{"compound": "amorphous SiO₂ film surface with an areal OH density of 4.1/nm²", "system": "reaction O-[C3H9Si]* + Ru(acac)3 → O-Ru(acac)2* + [C3H9Si]acac (Ru(acac)3 = tris(acetylacetonato)ruthenium) at a full inhibitor layer of (dimethylamino)trimethylsilane (bound by SiMe3(NMe2) + H* → SiC3H9* + C2H7N; 2.8 per nm²), supercell area 1.45 nm², p_gas = 10 Pa", "method": "transition-state theory on optB88-vdW//r²SCAN+rVV10", "remark": "not checked against measurements; crowded by its periodic images; from a constrained structure, not a true saddle; one patch of a glass that a learned potential made; the final products' energy is unknown; the slab has a lower form; with estimated vibrations", "log10 of the net rate per site in s⁻¹, ignoring competing reactions (150 °C)": -40.8, "log10 of the net rate per site in s⁻¹, ignoring competing reactions (250 °C)": -33.9, "log10 of the net rate per site in s⁻¹, ignoring competing reactions (350 °C)": -29.3}